DFT results

- NaN3 (R-3m): HSE06@PBE calculated band gap 5.29 eV